| crystal | case | method | remark | harmonic vibrational frequency [cm⁻¹] |
|---|---|---|---|---|
| Si(100)-(2×1), with one OH and one H on each dimer, and every OH on the same side of the row | band of the rock of CH2 bonded to C and N (mixed with the rock of CH3 bonded to C; rock of CH3 bonded to N; the higher in wavenumber of 2 such; one mode per cell) at the reacting site after the step O-H* + Hf(NEtMe)4 → O-Hf(NEtMe)3* + HNEtMe, 1.2 nm² cell | rev-vdW-DF2 | the product may have lower forms | 1123 |